{"compound": "Ba6SbO4(AsO4)3", "space_group": "R3m", "method": "hybrid DFT (HSE06)", "computed band gap E_g [eV]": 5.42}